Calculated properties

Compound & Space group & Theory & Remark & Energy of mixing from CdSbTe2Cl and ZnSbTe2Cl in the C2/m structure [meV/atom] \\
\hline
monoclinic ZnCdSb$_{2}$Te$_{4}$Cl$_{2}$ & C2/m & PET-MAD-S 1.6 (machine-learned potential) & doubtful: the cell and its end members may not have kept one structure & 13.69 \\